Relaxed structures from a DFT study of Cu at the coincidence interface of Mo(110) with Ti(0001)

They can include metastable forms and reference structures, such as a clean host or a free molecule. Learned potentials proposed many of the starting structures, and made any amorphous part.

A periodic cell (CuMo89Ti56), relaxed in r2SCAN with the first 29 atoms held:
146
Lattice="0 7.7175 0 -13.6428 0 0 -0.4604 0.2847 22.5876" pbc="T T T"
Ti -8.291 3.054 19.287
Ti -9.329 5.986 19.28
Ti -10.351 1.197 19.369
Ti -13.25 1.734 19.386
Ti -2.464 1.994 19.376
Ti -5.329 2.305 19.384
Ti -11.328 4.028 19.397
Ti -0.557 4.403 19.378
Ti -3.414 4.654 19.372
Ti -6.286 5.035 19.383
Ti -12.299 6.763 19.404
Ti -1.513 7.059 19.379
Ti -4.371 7.33 19.373
Ti -7.268 7.846 19.357
Mo -0.627 0.633 21.62
Mo -8.83 0.688 21.631
Mo -3.367 0.73 21.611
Mo -9.736 3.237 21.642
Mo -1.538 3.235 21.611
Mo -4.283 3.332 21.618
Mo -13.357 5.752 21.632
Mo -2.453 5.841 21.608
Mo -7.922 5.859 21.638
Mo -5.194 5.923 21.632
Mo -11.559 0.61 21.684
Mo -6.092 0.772 21.662
Mo -12.452 3.169 21.651
Mo -7.003 3.317 21.664
Mo -10.648 5.784 21.671
Mo -1.995 1.687 1.235
Mo -0.176 4.245 1.241
Mo -2.905 4.268 1.235
Mo -3.814 6.845 1.24
Mo -1.087 6.825 1.236
Mo -12.911 1.67 1.254
Mo -10.167 1.658 1.286
Mo -7.455 1.702 1.298
Mo -4.723 1.703 1.251
Mo -11.081 4.231 1.271
Mo -8.361 4.259 1.304
Mo -5.639 4.281 1.261
Mo -11.998 6.807 1.265
Mo -9.262 6.813 1.299
Mo -6.55 6.855 1.277
Mo -11.094 0.391 3.49
Mo -8.355 0.392 3.489
Mo -5.619 0.393 3.489
Mo -2.908 0.403 3.488
Mo -0.18 0.386 3.478
Mo -12.002 2.959 3.483
Mo -9.27 2.97 3.495
Mo -6.526 2.966 3.488
Mo -3.806 2.972 3.48
Mo -1.089 2.964 3.478
Mo -12.914 5.531 3.478
Mo -10.175 5.534 3.503
Mo -7.437 5.54 3.492
Mo -4.709 5.546 3.476
Mo -1.995 5.539 3.478
Mo -12.915 1.673 5.718
Mo -10.177 1.671 5.709
Mo -7.439 1.668 5.699
Mo -1.991 1.668 5.718
Mo -11.095 4.249 5.709
Mo -8.324 4.226 5.737
Mo -2.901 4.248 5.719
Mo -0.18 4.239 5.719
Mo -5.618 4.263 5.705
Mo -12.006 6.817 5.715
Mo -9.263 6.818 5.708
Mo -6.529 6.823 5.711
Mo -3.805 6.82 5.723
Mo -1.087 6.815 5.722
Mo -4.735 1.7 5.751
Mo -11.07 0.357 7.913
Mo -8.345 0.435 7.902
Mo -5.628 0.384 7.941
Mo -11.983 2.93 7.929
Mo -9.282 2.96 7.895
Cu -6.517 2.983 7.92
Mo -12.895 5.503 7.943
Mo -10.159 5.525 7.894
Mo -4.738 5.498 7.948
Mo -7.454 5.563 7.916
Mo -2.909 0.371 7.963
Mo -0.17 0.369 7.952
Mo -1.082 2.94 7.958
Mo -3.78 2.962 7.953
Mo -1.991 5.525 7.965
Mo -12.893 1.581 10.125
Mo -7.43 1.665 10.102
Mo -4.756 1.755 10.115
Mo -11.07 4.198 10.131
Mo -8.31 4.246 10.07
Mo -5.639 4.323 10.148
Mo -11.995 6.742 10.115
Mo -9.253 6.81 10.149
Mo -6.526 6.888 10.115
Mo -10.156 1.648 10.156
Mo -1.995 1.642 10.173
Mo -13.805 4.154 10.152
Mo -2.905 4.245 10.17
Mo -3.82 6.846 10.172
Mo -1.074 6.756 10.167
Ti -2.906 0.4 12.401
Ti -5.763 0.682 12.374
Ti -11.743 2.301 12.419
Ti -0.999 2.773 12.412
Ti -3.863 3.057 12.395
Ti -6.717 3.388 12.37
Ti -12.717 5.077 12.402
Ti -1.946 5.451 12.41
Ti -4.798 5.737 12.43
Ti -7.7 6.142 12.382
Ti -13.68 7.8 12.406
Ti -8.702 1.303 12.474
Ti -9.708 4.201 12.482
Ti -10.738 7.132 12.473
Ti -7.326 0.293 14.695
Ti -10.378 1.111 14.735
Ti -13.254 1.613 14.74
Ti -2.49 2.029 14.727
Ti -5.401 2.482 14.688
Ti -8.316 3.143 14.714
Ti -11.366 3.868 14.736
Ti -0.56 4.338 14.733
Ti -3.448 4.735 14.733
Ti -6.38 5.231 14.689
Ti -9.343 6.015 14.724
Ti -12.318 6.6 14.743
Ti -1.529 7.047 14.726
Ti -4.414 7.475 14.722
Ti -5.759 0.799 17.042
Ti -3.854 3.071 17.05
Ti -6.686 3.525 17.037
Ti -4.808 5.791 17.048
Ti -7.646 6.26 17.045
Ti -2.885 0.375 17.055
Ti -8.662 1.305 17.061
Ti -11.679 2.136 17.089
Ti -0.958 2.673 17.056
Ti -9.699 4.161 17.052
Ti -12.644 4.909 17.092
Ti -1.919 5.391 17.05
Ti -10.718 7.035 17.072
Ti -13.632 7.654 17.075

A slab (CuMo89Ti56, net moment 15.3 μB), relaxed in r2SCAN with the first 29 atoms held:
146
Lattice="0 7.7175 0 -13.6428 0 0 0 0 33.23" pbc="T T F"
Ti -8.291 3.054 13.339
Ti -9.329 5.986 13.331
Ti -7.268 0.128 13.408
Ti -10.351 1.197 13.42
Ti -13.25 1.734 13.438
Ti -2.464 1.994 13.427
Ti -5.329 2.305 13.435
Ti -11.328 4.028 13.448
Ti -0.557 4.403 13.429
Ti -3.414 4.654 13.423
Ti -6.286 5.035 13.434
Ti -1.513 7.059 13.43
Ti -4.371 7.33 13.424
Ti -12.299 6.763 13.455
Mo -11.559 0.61 15.735
Mo -0.627 0.633 15.671
Mo -8.83 0.688 15.682
Mo -3.367 0.73 15.662
Mo -6.092 0.772 15.713
Mo -12.452 3.169 15.702
Mo -9.736 3.237 15.693
Mo -1.538 3.235 15.662
Mo -7.003 3.317 15.715
Mo -4.283 3.332 15.669
Mo -13.357 5.752 15.683
Mo -10.648 5.784 15.722
Mo -2.453 5.841 15.659
Mo -7.922 5.859 15.689
Mo -5.194 5.923 15.683
Ti -2.846 0.355 6.502
Ti -5.771 0.869 6.512
Ti -8.691 1.436 6.548
Ti -0.886 2.576 6.521
Ti -3.815 3.099 6.498
Ti -6.745 3.624 6.518
Ti -12.584 4.786 6.543
Ti -1.867 5.323 6.511
Ti -4.791 5.841 6.505
Ti -7.72 6.387 6.53
Ti -13.557 7.543 6.533
Ti -11.606 2.021 6.557
Ti -9.655 4.205 6.569
Ti -10.627 6.973 6.571
Ti -7.36 0.355 8.717
Ti -13.221 1.524 8.727
Ti -2.489 2.037 8.695
Ti -5.396 2.556 8.69
Ti -8.326 3.12 8.737
Ti -11.281 3.736 8.742
Ti -0.55 4.273 8.714
Ti -3.461 4.776 8.697
Ti -6.381 5.313 8.697
Ti -12.252 6.491 8.734
Ti -1.523 7.015 8.701
Ti -4.43 7.522 8.695
Ti -10.294 0.974 8.755
Ti -9.306 5.91 8.754
Ti -2.871 0.361 11.103
Ti -5.747 0.803 11.102
Ti -0.94 2.639 11.117
Ti -3.835 3.069 11.105
Ti -6.679 3.532 11.102
Ti -9.683 4.141 11.144
Ti -12.625 4.869 11.15
Ti -1.905 5.366 11.108
Ti -4.793 5.79 11.105
Ti -7.641 6.264 11.125
Ti -13.608 7.618 11.134
Ti -8.657 1.308 11.153
Ti -11.661 2.093 11.158
Ti -10.696 6.997 11.151
Mo -10.631 1.947 17.926
Mo -13.372 1.956 17.89
Mo -7.923 1.991 17.936
Mo -5.19 1.992 17.887
Mo -2.458 1.975 17.867
Mo -11.542 4.517 17.908
Mo -8.825 4.548 17.943
Mo -0.637 4.532 17.876
Mo -6.103 4.572 17.897
Mo -3.368 4.555 17.866
Mo -12.461 7.095 17.904
Mo -9.726 7.102 17.941
Mo -7.018 7.144 17.912
Mo -4.279 7.133 17.875
Mo -1.55 7.111 17.869
Mo -11.558 0.683 20.13
Mo -8.821 0.686 20.138
Mo -6.088 0.688 20.125
Mo -3.365 0.693 20.112
Mo -0.643 0.682 20.111
Mo -12.468 3.253 20.125
Mo -9.737 3.262 20.139
Mo -6.998 3.259 20.13
Mo -4.275 3.267 20.11
Mo -1.553 3.256 20.112
Mo -13.373 5.823 20.112
Mo -10.65 5.833 20.135
Mo -7.908 5.829 20.134
Mo -5.185 5.838 20.11
Mo -2.458 5.833 20.109
Mo -13.374 1.969 22.349
Mo -2.458 1.973 22.341
Mo -3.369 4.549 22.344
Mo -0.642 4.543 22.346
Mo -4.274 7.119 22.346
Mo -1.548 7.113 22.345
Mo -10.644 1.97 22.358
Mo -7.914 1.974 22.357
Mo -5.185 1.978 22.35
Mo -11.557 4.543 22.361
Mo -8.823 4.546 22.358
Mo -6.085 4.545 22.361
Mo -12.474 7.118 22.36
Mo -9.734 7.116 22.358
Mo -7.001 7.12 22.361
Mo -11.558 0.68 24.586
Mo -8.826 0.689 24.6
Mo -6.092 0.693 24.596
Mo -3.378 0.666 24.551
Mo -0.67 0.702 24.609
Mo -4.246 3.242 24.61
Mo -12.467 3.252 24.596
Mo -9.733 3.255 24.6
Mo -7.001 3.265 24.587
Mo -1.538 3.278 24.55
Mo -13.378 5.829 24.591
Mo -10.648 5.829 24.594
Mo -7.911 5.833 24.595
Mo -5.18 5.833 24.592
Mo -2.458 5.831 24.589
Mo -13.32 1.94 26.71
Mo -10.656 1.971 26.725
Mo -7.904 1.973 26.725
Mo -5.239 2.004 26.71
Cu -2.457 1.973 26.668
Mo -11.569 4.55 26.704
Mo -8.817 4.525 26.712
Mo -6.074 4.549 26.718
Mo -0.679 4.522 26.698
Mo -3.407 4.586 26.707
Mo -12.485 7.111 26.719
Mo -9.743 7.139 26.712
Mo -6.99 7.111 26.705
Mo -4.237 7.14 26.698
Mo -1.509 7.076 26.707

A slab (CuMo90Ti56, net moment 13.5 μB), relaxed in r2SCAN with the first 29 atoms held:
147
Lattice="0 7.7175 0 -13.6428 0 0 0 0 33.23" pbc="T T F"
Ti -8.291 3.054 13.339
Ti -9.329 5.986 13.331
Ti -7.268 0.128 13.408
Ti -10.351 1.197 13.42
Ti -13.25 1.734 13.438
Ti -2.464 1.994 13.427
Ti -5.329 2.305 13.435
Ti -11.328 4.028 13.448
Ti -0.557 4.403 13.429
Ti -3.414 4.654 13.423
Ti -6.286 5.035 13.434
Ti -1.513 7.059 13.43
Ti -4.371 7.33 13.424
Ti -12.299 6.763 13.455
Mo -11.559 0.61 15.735
Mo -0.627 0.633 15.671
Mo -8.83 0.688 15.682
Mo -3.367 0.73 15.662
Mo -6.092 0.772 15.713
Mo -12.452 3.169 15.702
Mo -9.736 3.237 15.693
Mo -1.538 3.235 15.662
Mo -7.003 3.317 15.715
Mo -4.283 3.332 15.669
Mo -13.357 5.752 15.683
Mo -10.648 5.784 15.722
Mo -2.453 5.841 15.659
Mo -7.922 5.859 15.689
Mo -5.194 5.923 15.683
Cu -10.323 5.479 4.839
Ti -2.869 0.369 6.483
Ti -5.803 0.851 6.537
Ti -11.591 2.077 6.545
Ti -0.866 2.586 6.536
Ti -3.809 3.11 6.462
Ti -6.773 3.617 6.501
Ti -12.522 4.839 6.478
Ti -1.872 5.345 6.511
Ti -4.826 5.839 6.509
Ti -7.844 6.342 6.461
Ti -13.551 7.544 6.503
Ti -8.721 1.443 6.558
Ti -10.631 7.046 6.738
Ti -9.639 4.177 6.794
Ti -7.392 0.315 8.708
Ti -13.198 1.499 8.717
Ti -2.496 2.05 8.679
Ti -5.373 2.577 8.669
Ti -0.548 4.295 8.692
Ti -3.47 4.773 8.685
Ti -6.426 5.324 8.671
Ti -1.533 7.049 8.685
Ti -4.424 7.516 8.694
Ti -10.295 1.13 8.834
Ti -8.214 3.058 8.825
Ti -11.392 3.767 8.805
Ti -12.318 6.492 8.775
Ti -9.286 5.952 8.874
Ti -2.878 0.369 11.102
Ti -5.752 0.809 11.091
Ti -0.946 2.648 11.108
Ti -3.828 3.068 11.103
Ti -6.646 3.534 11.109
Ti -9.696 4.099 11.129
Ti -1.912 5.377 11.101
Ti -4.791 5.789 11.101
Ti -7.609 6.252 11.132
Ti -10.734 7.012 11.146
Ti -13.637 7.628 11.136
Ti -8.632 1.266 11.165
Ti -11.704 2.105 11.167
Ti -12.649 4.884 11.153
Mo -10.629 1.95 17.925
Mo -13.37 1.958 17.889
Mo -7.923 1.991 17.934
Mo -5.19 1.994 17.885
Mo -2.457 1.977 17.866
Mo -11.542 4.519 17.91
Mo -8.824 4.549 17.943
Mo -0.636 4.533 17.875
Mo -6.104 4.573 17.895
Mo -3.368 4.558 17.866
Mo -12.459 7.097 17.902
Mo -9.724 7.104 17.941
Mo -7.016 7.144 17.914
Mo -4.278 7.135 17.875
Mo -1.547 7.113 17.869
Mo -11.558 0.685 20.131
Mo -8.821 0.689 20.137
Mo -6.088 0.692 20.124
Mo -3.365 0.694 20.108
Mo -0.642 0.683 20.112
Mo -12.466 3.253 20.123
Mo -9.735 3.263 20.138
Mo -6.995 3.262 20.131
Mo -4.273 3.27 20.111
Mo -1.551 3.259 20.108
Mo -13.375 5.824 20.117
Mo -10.648 5.834 20.136
Mo -7.906 5.832 20.136
Mo -5.181 5.841 20.115
Mo -2.457 5.835 20.106
Mo -2.457 1.976 22.346
Mo -3.364 4.548 22.345
Mo -0.641 4.548 22.347
Mo -4.272 7.12 22.347
Mo -1.549 7.12 22.346
Mo -13.375 1.976 22.35
Mo -10.644 1.974 22.361
Mo -7.912 1.976 22.36
Mo -5.181 1.976 22.352
Mo -11.555 4.547 22.36
Mo -8.822 4.548 22.36
Mo -6.091 4.548 22.356
Mo -12.466 7.12 22.355
Mo -9.733 7.119 22.361
Mo -7.001 7.121 22.359
Mo -11.556 0.69 24.595
Mo -8.823 0.689 24.599
Mo -6.09 0.688 24.594
Mo -3.365 0.689 24.588
Mo -0.64 0.689 24.589
Mo -12.466 3.262 24.593
Mo -9.734 3.261 24.599
Mo -7 3.261 24.596
Mo -4.273 3.261 24.59
Mo -1.549 3.262 24.587
Mo -13.374 5.834 24.591
Mo -10.645 5.834 24.597
Mo -7.911 5.834 24.598
Mo -5.181 5.833 24.592
Mo -2.457 5.834 24.587
Mo -13.375 1.979 26.719
Mo -10.645 1.978 26.72
Mo -7.912 1.973 26.72
Mo -5.181 1.972 26.718
Mo -2.456 1.975 26.718
Mo -8.823 4.548 26.719
Mo -6.091 4.544 26.719
Mo -3.364 4.546 26.718
Mo -11.556 4.551 26.72
Mo -0.641 4.551 26.718
Mo -12.465 7.124 26.719
Mo -9.734 7.122 26.719
Mo -7.001 7.117 26.72
Mo -4.272 7.118 26.718
Mo -1.549 7.122 26.718

A slab (CuMo90Ti56, net moment 13.5 μB), relaxed in r2SCAN with the first 29 atoms held:
147
Lattice="0 7.7175 0 -13.6428 0 0 0 0 33.23" pbc="T T F"
Ti -8.291 3.054 13.339
Ti -9.329 5.986 13.331
Ti -7.268 0.128 13.408
Ti -10.351 1.197 13.42
Ti -13.25 1.734 13.438
Ti -2.464 1.994 13.427
Ti -5.329 2.305 13.435
Ti -11.328 4.028 13.448
Ti -0.557 4.403 13.429
Ti -3.414 4.654 13.423
Ti -6.286 5.035 13.434
Ti -1.513 7.059 13.43
Ti -4.371 7.33 13.424
Ti -12.299 6.763 13.455
Mo -11.559 0.61 15.735
Mo -0.627 0.633 15.671
Mo -8.83 0.688 15.682
Mo -3.367 0.73 15.662
Mo -6.092 0.772 15.713
Mo -12.452 3.169 15.702
Mo -9.736 3.237 15.693
Mo -1.538 3.235 15.662
Mo -7.003 3.317 15.715
Mo -4.283 3.332 15.669
Mo -13.357 5.752 15.683
Mo -10.648 5.784 15.722
Mo -2.453 5.841 15.659
Mo -7.922 5.859 15.689
Mo -5.194 5.923 15.683
Cu -10.373 5.454 4.831
Ti -2.864 0.367 6.484
Ti -5.798 0.853 6.534
Ti -11.589 2.076 6.54
Ti -0.865 2.588 6.537
Ti -3.809 3.108 6.465
Ti -6.771 3.616 6.501
Ti -12.529 4.835 6.484
Ti -1.872 5.343 6.511
Ti -4.825 5.839 6.511
Ti -7.84 6.343 6.46
Ti -13.548 7.543 6.505
Ti -8.718 1.444 6.561
Ti -10.63 7.043 6.726
Ti -9.636 4.178 6.789
Ti -7.386 0.315 8.707
Ti -13.196 1.5 8.715
Ti -2.495 2.049 8.68
Ti -5.374 2.577 8.67
Ti -0.55 4.296 8.696
Ti -3.469 4.774 8.686
Ti -6.429 5.323 8.672
Ti -1.53 7.047 8.686
Ti -4.422 7.517 8.694
Ti -10.295 1.12 8.827
Ti -8.215 3.059 8.824
Ti -11.389 3.763 8.802
Ti -12.31 6.491 8.773
Ti -9.291 5.955 8.866
Ti -2.877 0.368 11.102
Ti -5.752 0.81 11.091
Ti -0.944 2.647 11.108
Ti -3.827 3.069 11.103
Ti -6.646 3.536 11.109
Ti -9.696 4.106 11.129
Ti -1.912 5.377 11.102
Ti -4.792 5.789 11.1
Ti -7.611 6.252 11.131
Ti -10.73 7.012 11.149
Ti -13.634 7.627 11.136
Ti -8.633 1.268 11.165
Ti -11.7 2.104 11.166
Ti -12.646 4.882 11.153
Mo -10.629 1.949 17.925
Mo -13.37 1.958 17.889
Mo -7.923 1.991 17.934
Mo -5.19 1.994 17.886
Mo -2.457 1.977 17.866
Mo -11.542 4.519 17.91
Mo -8.824 4.548 17.943
Mo -0.636 4.533 17.875
Mo -6.104 4.572 17.895
Mo -3.368 4.557 17.866
Mo -12.459 7.097 17.902
Mo -9.724 7.104 17.941
Mo -7.016 7.144 17.913
Mo -4.278 7.135 17.875
Mo -1.547 7.112 17.869
Mo -11.558 0.685 20.131
Mo -8.821 0.688 20.137
Mo -6.088 0.692 20.123
Mo -3.365 0.694 20.108
Mo -0.642 0.682 20.112
Mo -12.466 3.253 20.123
Mo -9.736 3.263 20.138
Mo -6.996 3.261 20.131
Mo -4.273 3.27 20.111
Mo -1.551 3.259 20.108
Mo -13.375 5.824 20.117
Mo -10.649 5.834 20.136
Mo -7.906 5.832 20.136
Mo -5.181 5.841 20.115
Mo -2.457 5.835 20.106
Mo -2.457 1.975 22.345
Mo -3.364 4.548 22.345
Mo -0.641 4.548 22.347
Mo -4.272 7.12 22.347
Mo -1.55 7.12 22.346
Mo -13.375 1.975 22.35
Mo -10.644 1.974 22.361
Mo -7.912 1.975 22.36
Mo -5.181 1.975 22.352
Mo -11.555 4.547 22.36
Mo -8.822 4.547 22.36
Mo -6.091 4.548 22.356
Mo -12.466 7.12 22.355
Mo -9.733 7.119 22.361
Mo -7.001 7.121 22.359
Mo -11.556 0.69 24.595
Mo -8.823 0.689 24.599
Mo -6.09 0.688 24.594
Mo -3.365 0.689 24.588
Mo -0.64 0.689 24.589
Mo -12.466 3.262 24.593
Mo -9.734 3.261 24.598
Mo -7 3.261 24.596
Mo -4.273 3.261 24.59
Mo -1.549 3.261 24.587
Mo -13.374 5.834 24.591
Mo -10.645 5.834 24.597
Mo -7.911 5.834 24.598
Mo -5.181 5.833 24.592
Mo -2.457 5.834 24.587
Mo -13.375 1.978 26.719
Mo -10.645 1.978 26.72
Mo -7.912 1.973 26.719
Mo -5.181 1.972 26.718
Mo -2.456 1.975 26.718
Mo -8.823 4.547 26.719
Mo -6.091 4.544 26.719
Mo -3.364 4.546 26.718
Mo -11.556 4.551 26.72
Mo -0.641 4.551 26.718
Mo -12.465 7.123 26.719
Mo -9.734 7.122 26.719
Mo -7.001 7.117 26.719
Mo -4.272 7.118 26.718
Mo -1.549 7.122 26.718

A slab (CuMo90Ti56, net moment 13.7 μB), relaxed in r2SCAN with the first 29 atoms held:
147
Lattice="0 7.7175 0 -13.6428 0 0 0 0 33.23" pbc="T T F"
Ti -8.291 3.054 13.339
Ti -9.329 5.986 13.331
Ti -7.268 0.128 13.408
Ti -10.351 1.197 13.42
Ti -13.25 1.734 13.438
Ti -2.464 1.994 13.427
Ti -5.329 2.305 13.435
Ti -11.328 4.028 13.448
Ti -0.557 4.403 13.429
Ti -3.414 4.654 13.423
Ti -6.286 5.035 13.434
Ti -1.513 7.059 13.43
Ti -4.371 7.33 13.424
Ti -12.299 6.763 13.455
Mo -11.559 0.61 15.735
Mo -0.627 0.633 15.671
Mo -8.83 0.688 15.682
Mo -3.367 0.73 15.662
Mo -6.092 0.772 15.713
Mo -12.452 3.169 15.702
Mo -9.736 3.237 15.693
Mo -1.538 3.235 15.662
Mo -7.003 3.317 15.715
Mo -4.283 3.332 15.669
Mo -13.357 5.752 15.683
Mo -10.648 5.784 15.722
Mo -2.453 5.841 15.659
Mo -7.922 5.859 15.689
Mo -5.194 5.923 15.683
Cu -2.219 3.606 4.685
Ti -2.818 0.4 6.444
Ti -5.765 0.871 6.513
Ti -11.607 2.015 6.547
Ti -6.739 3.615 6.518
Ti -12.619 4.774 6.5
Ti -1.871 5.346 6.538
Ti -4.752 5.832 6.464
Ti -7.71 6.377 6.527
Ti -13.555 7.556 6.531
Ti -8.688 1.433 6.551
Ti -0.879 2.573 6.576
Ti -3.835 3.098 6.558
Ti -9.665 4.205 6.565
Ti -10.625 6.968 6.58
Ti -7.356 0.345 8.714
Ti -2.5 2.027 8.726
Ti -5.433 2.542 8.724
Ti -8.329 3.131 8.732
Ti -11.297 3.74 8.723
Ti -0.549 4.29 8.734
Ti -3.462 4.784 8.725
Ti -6.35 5.315 8.678
Ti -12.262 6.474 8.72
Ti -1.525 7.058 8.704
Ti -4.403 7.522 8.662
Ti -10.297 0.983 8.754
Ti -13.187 1.51 8.752
Ti -9.297 5.906 8.754
Ti -2.879 0.356 11.098
Ti -5.745 0.794 11.1
Ti -8.65 1.307 11.149
Ti -0.941 2.638 11.115
Ti -3.836 3.072 11.111
Ti -6.686 3.537 11.103
Ti -9.688 4.138 11.142
Ti -12.62 4.867 11.146
Ti -1.906 5.368 11.108
Ti -4.799 5.794 11.101
Ti -7.643 6.261 11.124
Ti -10.699 7.001 11.146
Ti -13.609 7.611 11.132
Ti -11.655 2.096 11.158
Mo -10.629 1.95 17.925
Mo -13.37 1.958 17.889
Mo -7.923 1.991 17.935
Mo -5.19 1.994 17.885
Mo -2.457 1.977 17.867
Mo -11.542 4.519 17.91
Mo -8.825 4.549 17.943
Mo -0.636 4.533 17.875
Mo -6.104 4.573 17.895
Mo -3.368 4.557 17.866
Mo -12.459 7.097 17.902
Mo -9.724 7.104 17.941
Mo -7.016 7.144 17.913
Mo -4.278 7.135 17.874
Mo -1.547 7.113 17.869
Mo -11.558 0.685 20.131
Mo -8.821 0.688 20.137
Mo -6.088 0.692 20.123
Mo -3.365 0.694 20.108
Mo -0.642 0.682 20.112
Mo -12.466 3.253 20.123
Mo -9.736 3.263 20.139
Mo -6.996 3.261 20.131
Mo -4.273 3.27 20.111
Mo -1.551 3.259 20.108
Mo -13.375 5.824 20.117
Mo -10.649 5.834 20.136
Mo -7.906 5.832 20.136
Mo -5.181 5.841 20.115
Mo -2.457 5.835 20.106
Mo -2.457 1.975 22.345
Mo -3.364 4.548 22.345
Mo -0.641 4.548 22.347
Mo -4.272 7.12 22.347
Mo -1.55 7.12 22.346
Mo -13.375 1.976 22.35
Mo -10.644 1.974 22.361
Mo -7.912 1.975 22.36
Mo -5.181 1.975 22.351
Mo -11.555 4.547 22.36
Mo -8.822 4.547 22.36
Mo -6.091 4.548 22.356
Mo -12.466 7.12 22.355
Mo -9.733 7.119 22.361
Mo -7.001 7.121 22.359
Mo -11.556 0.69 24.595
Mo -8.823 0.689 24.599
Mo -6.09 0.688 24.594
Mo -3.365 0.689 24.588
Mo -0.64 0.689 24.589
Mo -12.466 3.262 24.593
Mo -9.734 3.261 24.598
Mo -7 3.261 24.596
Mo -4.273 3.261 24.59
Mo -1.549 3.261 24.587
Mo -13.374 5.834 24.591
Mo -10.645 5.834 24.597
Mo -7.911 5.834 24.598
Mo -5.181 5.833 24.592
Mo -2.457 5.834 24.587
Mo -13.375 1.978 26.719
Mo -10.645 1.978 26.72
Mo -7.912 1.973 26.719
Mo -5.181 1.972 26.718
Mo -2.456 1.975 26.718
Mo -8.823 4.547 26.719
Mo -6.091 4.544 26.719
Mo -3.364 4.546 26.718
Mo -11.556 4.551 26.72
Mo -0.641 4.551 26.718
Mo -12.466 7.123 26.719
Mo -9.734 7.122 26.719
Mo -7.001 7.117 26.719
Mo -4.272 7.118 26.718
Mo -1.549 7.122 26.718

A slab (CuMo90Ti56, net moment 13.7 μB), relaxed in r2SCAN with the first 29 atoms held:
147
Lattice="0 7.7175 0 -13.6428 0 0 0 0 33.23" pbc="T T F"
Ti -8.291 3.054 13.339
Ti -9.329 5.986 13.331
Ti -7.268 0.128 13.408
Ti -10.351 1.197 13.42
Ti -13.25 1.734 13.438
Ti -2.464 1.994 13.427
Ti -5.329 2.305 13.435
Ti -11.328 4.028 13.448
Ti -0.557 4.403 13.429
Ti -3.414 4.654 13.423
Ti -6.286 5.035 13.434
Ti -1.513 7.059 13.43
Ti -4.371 7.33 13.424
Ti -12.299 6.763 13.455
Mo -11.559 0.61 15.735
Mo -0.627 0.633 15.671
Mo -8.83 0.688 15.682
Mo -3.367 0.73 15.662
Mo -6.092 0.772 15.713
Mo -12.452 3.169 15.702
Mo -9.736 3.237 15.693
Mo -1.538 3.235 15.662
Mo -7.003 3.317 15.715
Mo -4.283 3.332 15.669
Mo -13.357 5.752 15.683
Mo -10.648 5.784 15.722
Mo -2.453 5.841 15.659
Mo -7.922 5.859 15.689
Mo -5.194 5.923 15.683
Cu -9.011 7.429 4.733
Ti -2.861 0.354 6.501
Ti -5.816 0.854 6.461
Ti -11.57 2.01 6.523
Ti -0.878 2.569 6.514
Ti -3.82 3.093 6.509
Ti -6.749 3.635 6.518
Ti -9.634 4.257 6.506
Ti -12.582 4.794 6.547
Ti -1.864 5.32 6.507
Ti -4.796 5.832 6.49
Ti -13.555 7.539 6.531
Ti -8.693 1.462 6.582
Ti -7.707 6.381 6.616
Ti -10.644 6.975 6.62
Ti -7.355 0.381 8.748
Ti -13.198 1.529 8.709
Ti -2.479 2.035 8.693
Ti -5.411 2.533 8.676
Ti -8.338 3.178 8.74
Ti -11.255 3.737 8.709
Ti -0.55 4.265 8.712
Ti -3.458 4.789 8.692
Ti -6.329 5.287 8.731
Ti -1.528 7.021 8.695
Ti -4.457 7.526 8.672
Ti -10.295 0.981 8.784
Ti -9.33 5.902 8.794
Ti -12.288 6.485 8.764
Ti -2.878 0.359 11.102
Ti -5.74 0.8 11.102
Ti -0.944 2.637 11.116
Ti -3.837 3.074 11.099
Ti -6.677 3.522 11.102
Ti -9.693 4.136 11.141
Ti -12.622 4.861 11.148
Ti -1.897 5.366 11.105
Ti -4.781 5.796 11.106
Ti -7.64 6.261 11.124
Ti -13.617 7.624 11.131
Ti -8.655 1.311 11.156
Ti -11.67 2.096 11.153
Ti -10.7 7.003 11.156
Mo -10.629 1.949 17.925
Mo -13.37 1.958 17.889
Mo -7.923 1.991 17.934
Mo -5.19 1.994 17.886
Mo -2.457 1.977 17.867
Mo -11.542 4.519 17.91
Mo -8.825 4.548 17.943
Mo -0.636 4.533 17.875
Mo -6.104 4.573 17.895
Mo -3.368 4.558 17.867
Mo -12.459 7.097 17.902
Mo -9.724 7.104 17.941
Mo -7.016 7.144 17.913
Mo -4.278 7.135 17.875
Mo -1.547 7.113 17.869
Mo -11.558 0.685 20.131
Mo -8.821 0.688 20.137
Mo -6.088 0.692 20.123
Mo -3.365 0.694 20.108
Mo -0.642 0.682 20.112
Mo -12.466 3.253 20.123
Mo -9.736 3.263 20.138
Mo -6.996 3.261 20.131
Mo -4.273 3.27 20.111
Mo -1.551 3.259 20.108
Mo -13.375 5.824 20.117
Mo -10.649 5.833 20.136
Mo -7.907 5.832 20.136
Mo -5.181 5.841 20.115
Mo -2.457 5.835 20.106
Mo -2.457 1.975 22.345
Mo -3.364 4.548 22.345
Mo -0.642 4.548 22.347
Mo -4.273 7.12 22.347
Mo -1.55 7.12 22.346
Mo -13.376 1.975 22.35
Mo -10.644 1.974 22.361
Mo -7.912 1.975 22.36
Mo -5.181 1.975 22.352
Mo -11.555 4.547 22.36
Mo -8.822 4.547 22.36
Mo -6.091 4.548 22.356
Mo -12.466 7.12 22.355
Mo -9.733 7.119 22.361
Mo -7.002 7.121 22.359
Mo -11.556 0.689 24.595
Mo -8.823 0.689 24.599
Mo -6.09 0.688 24.594
Mo -3.365 0.689 24.588
Mo -0.64 0.689 24.589
Mo -12.466 3.262 24.593
Mo -9.734 3.261 24.598
Mo -7 3.261 24.596
Mo -4.273 3.261 24.59
Mo -1.549 3.261 24.587
Mo -13.375 5.834 24.591
Mo -10.646 5.834 24.597
Mo -7.912 5.834 24.598
Mo -5.181 5.833 24.592
Mo -2.457 5.834 24.587
Mo -13.375 1.978 26.719
Mo -10.645 1.978 26.72
Mo -7.912 1.972 26.719
Mo -5.182 1.972 26.718
Mo -2.457 1.975 26.718
Mo -8.823 4.547 26.719
Mo -6.091 4.544 26.719
Mo -3.364 4.546 26.718
Mo -11.556 4.551 26.72
Mo -0.641 4.551 26.718
Mo -12.466 7.123 26.719
Mo -9.734 7.122 26.719
Mo -7.001 7.117 26.719
Mo -4.272 7.117 26.718
Mo -1.549 7.122 26.718
